| crystal | space group | case | functional | remark | result |
|---|---|---|---|---|---|
| titanium trialuminide | I4/mmm, no. 139 | diffusion of interstitial Cl | r²SCAN | not checked against measurements | migration barrier for 3D diffusion without ZPE correction 0.56 eV; migration energy for three-dimensional diffusion including zero-point energy 0.54 eV |
| nickel monosilicide | Pnma, no. 62 | diffusion of interstitial F, via a kick-out step in which F replaces a lattice Si atom | r2SCAN+rVV10 on rescaled r2SCAN geometries | not checked against measurements | migration barrier for 3D diffusion without ZPE correction 0.80 eV; migration energy Em for three-dimensional diffusion including r2SCAN ZPE 0.77 eV |
| hafnium | P6_3/mmc, no. 194 | diffusion of interstitial N | r²SCAN | this method missed its lab check on diffusivities | migration barrier for 3D diffusion without ZPE correction 2.80 eV; migration energy for three-dimensional diffusion including zero-point energy 2.79 eV |
| ditantalum nitride | P-31m, no. 162 | diffusion of interstitial Cl, host N pushed off its site and replaced by Cl in the relaxed initial state | r²SCAN | not checked against measurements; the lowest interstitial has a host atom off its site, which may take a high barrier to reach; the small cell strains the saddle, raising its energy; reaching this path from the most stable site may cost more | migration barrier for 3D diffusion without ZPE correction 1.95 eV; migration energy for three-dimensional diffusion including zero-point energy 1.95 eV |
| scandium trialuminide | Pm-3m, no. 221 | diffusion of interstitial H | r²SCAN | not checked against measurements | migration barrier for 3D diffusion without ZPE correction 0.15 eV; migration energy for three-dimensional diffusion including zero-point energy 0.15 eV |
| trinickel aluminide | Pm-3m, no. 221 | diffusion of interstitial F | PBEsol on rescaled r2SCAN geometries | not checked against measurements; run without spin, though r2SCAN would give the crystal moments | migration barrier for 3D diffusion without ZPE correction 0.36 eV; migration energy Em for three-dimensional diffusion including r2SCAN ZPE 0.31 eV |
| nickel monoaluminide | Pm-3m, no. 221 | diffusion of interstitial P | PBEsol on rescaled r2SCAN geometries | not checked against measurements | migration barrier for 3D diffusion without ZPE correction 0.21 eV; migration energy Em for three-dimensional diffusion including r2SCAN ZPE 0.19 eV |
| niobium trialuminide | I4/mmm, no. 139 | diffusion of interstitial H | r2SCAN+rVV10 on rescaled r2SCAN geometries | not checked against measurements | migration barrier for 3D diffusion without ZPE correction 1.03 eV; migration energy Em for three-dimensional diffusion including r2SCAN ZPE 1.02 eV |
| tungsten | Im-3m, no. 229 | diffusion of interstitial Cl | RPBE on rescaled r2SCAN geometries | not checked against measurements | migration barrier for 3D diffusion without ZPE correction 0.18 eV; migration energy Em for three-dimensional diffusion including r2SCAN ZPE 0.16 eV |
| Mo | Im-3m | He migration by the interstitial mechanism | PBEsol on rescaled r2SCAN geometries | not checked against measurements | migration barrier for 3D diffusion without ZPE correction 0.07 eV; migration energy Em for three-dimensional diffusion including r2SCAN ZPE 0.06 eV |
| Ti2AlC | P6_3/mmc, no. 194 | diffusion of interstitial H | r2SCAN+rVV10 on rescaled r2SCAN geometries | not checked against measurements | migration barrier for 3D diffusion without ZPE correction 1.99 eV; migration energy Em for three-dimensional diffusion including r2SCAN ZPE 2.04 eV |
| nickel | Fm-3m, no. 225 | diffusion of interstitial C, FM spin configuration | r2SCAN on rescaled RPBE geometries | the same calculation in RPBE missed its lab check on diffusivities; this functional tends to overestimate metals' moments | migration barrier for 3D diffusion without ZPE correction 1.69 eV; energy barrier to diffusion in 3D with zero-point vibrational energy from RPBE 1.66 eV |
| zirconium nitride | Fm-3m, no. 225 | diffusion of interstitial H | PBEsol on rescaled r2SCAN geometries | not checked against measurements | migration barrier for 3D diffusion without ZPE correction 1.16 eV; migration energy Em for three-dimensional diffusion including r2SCAN ZPE 1.18 eV |
| palladium silicide | P-62m, no. 189 | diffusion of interstitial F | r2SCAN+rVV10 on rescaled r2SCAN geometries | not checked against measurements | migration barrier for 3D diffusion without ZPE correction 2.09 eV; migration energy Em for three-dimensional diffusion including r2SCAN ZPE 2.09 eV |
| dinickel silicide | Pnma, no. 62 | diffusion of interstitial H | RPBE on rescaled r2SCAN geometries | not checked against measurements; reaching this path from the most stable site may cost more | migration barrier for 3D diffusion without ZPE correction 0.42 eV; migration energy Em for three-dimensional diffusion including r2SCAN ZPE 0.46 eV |
| zirconium | P6_3/mmc, no. 194 | diffusion of interstitial N | PBEsol on rescaled r2SCAN geometries | the same calculation in r2SCAN missed its lab check on diffusivities | migration barrier for 3D diffusion without ZPE correction 2.46 eV; migration energy Em for three-dimensional diffusion including r2SCAN ZPE 2.45 eV |
| vanadium | Im-3m, no. 229 | diffusion of interstitial N | r²SCAN | this method missed its lab check on diffusivities; run without spin, though r2SCAN would give the crystal moments | migration barrier for 3D diffusion without ZPE correction 1.49 eV; migration energy for three-dimensional diffusion including zero-point energy 1.46 eV |
| niobium | Im-3m, no. 229 | diffusion of interstitial H | PBEsol on rescaled r2SCAN geometries | the same calculation in r2SCAN missed its lab check on activation energies | migration barrier for 3D diffusion without ZPE correction 0.15 eV; migration energy Em for three-dimensional diffusion including r2SCAN ZPE 0.11 eV |
| iridium | Fm-3m, no. 225 | diffusion of interstitial B | PBEsol on rescaled r2SCAN geometries | the same calculation in r2SCAN missed its lab check on diffusivities | migration barrier for 3D diffusion without ZPE correction 2.43 eV; migration energy Em for three-dimensional diffusion including r2SCAN ZPE 2.40 eV |
| rhodium metal | Fm-3m, no. 225 | diffusion of interstitial He | r2SCAN+rVV10 on rescaled r2SCAN geometries | not checked against measurements | migration barrier for 3D diffusion without ZPE correction 0.17 eV; migration energy Em for three-dimensional diffusion including r2SCAN ZPE 0.13 eV |
| trinickel silicide | Pm-3m, no. 221 | diffusion of interstitial N | r2SCAN+rVV10 on rescaled r2SCAN geometries | not checked against measurements; reaching this path from the most stable site may cost more | migration barrier for 3D diffusion without ZPE correction 1.21 eV; migration energy Em for three-dimensional diffusion including r2SCAN ZPE 1.17 eV |
| Al | Fm-3m | O migration by the interstitial mechanism | r2SCAN+rVV10 on rescaled r2SCAN geometries | the same calculation in r2SCAN missed its lab check on diffusivities | migration barrier for 3D diffusion without ZPE correction 1.27 eV; migration energy Em for three-dimensional diffusion including r2SCAN ZPE 1.24 eV |
| rhodium silicide | Pnma, no. 62 | diffusion of interstitial B | RPBE on rescaled r2SCAN geometries | not checked against measurements | migration barrier for 3D diffusion without ZPE correction 1.46 eV; migration energy Em for three-dimensional diffusion including r2SCAN ZPE 1.43 eV |
| vanadium aluminum carbide | P6_3/mmc, no. 194 | diffusion of interstitial H | RPBE on rescaled r2SCAN geometries | not checked against measurements | migration barrier for 3D diffusion without ZPE correction 2.03 eV; migration energy Em for three-dimensional diffusion including r2SCAN ZPE 2.13 eV |
| tantalum | Im-3m, no. 229 | diffusion of interstitial C | PBEsol on rescaled r2SCAN geometries | the same calculation in r2SCAN missed its lab check on diffusivities | migration barrier for 3D diffusion without ZPE correction 1.56 eV; migration energy Em for three-dimensional diffusion including r2SCAN ZPE 1.52 eV |
| IrAl | Pm-3m | H migration by the interstitial mechanism | r2SCAN+rVV10 on rescaled r2SCAN geometries | not checked against measurements; the real crystal is probably full of vacancies, unlike this ideal one | migration barrier for 3D diffusion without ZPE correction 0.62 eV; migration energy Em for three-dimensional diffusion including r2SCAN ZPE 0.63 eV |
| copper dialuminide | I4/mcm, no. 140 | diffusion of interstitial Cl | r²SCAN | not checked against measurements | migration barrier for 3D diffusion without ZPE correction 2.05 eV; migration energy for three-dimensional diffusion including zero-point energy 2.03 eV |
| AuAl2 | Fm-3m | N migration by the interstitial mechanism | PBEsol on rescaled r2SCAN geometries | not checked against measurements | migration barrier for 3D diffusion without ZPE correction 0.36 eV; migration energy Em for three-dimensional diffusion including r2SCAN ZPE 0.34 eV |
| ruthenium monosilicide | Pm-3m, no. 221 | diffusion of interstitial H | PBEsol on rescaled r2SCAN geometries | not checked against measurements | migration barrier for 3D diffusion without ZPE correction 0.17 eV; migration energy Em for three-dimensional diffusion including r2SCAN ZPE 0.10 eV |
| platinum | Fm-3m, no. 225 | diffusion of interstitial Cl | r2SCAN+rVV10 on rescaled r2SCAN geometries | not checked against measurements; run without spin, though r2SCAN would give the crystal moments; the small cell strains the interstitial, raising its energy; the small cell strains the saddle, raising its energy | migration barrier for 3D diffusion without ZPE correction 1.02 eV; migration energy Em for three-dimensional diffusion including r2SCAN ZPE 0.99 eV |
| CoAl | Pm-3m | B migration by the interstitial mechanism | RPBE on rescaled r2SCAN geometries | not checked against measurements; run without spin, though r2SCAN would give the crystal moments | migration barrier for 3D diffusion without ZPE correction 0.64 eV; migration energy Em for three-dimensional diffusion including r2SCAN ZPE 0.59 eV |
| tantalum diboride | P6/mmm, no. 191 | diffusion of interstitial H | r2SCAN+rVV10 on rescaled r2SCAN geometries | not checked against measurements; the real crystal is probably full of vacancies, unlike this ideal one | migration barrier for 3D diffusion without ZPE correction 1.19 eV; migration energy Em for three-dimensional diffusion including r2SCAN ZPE 1.18 eV |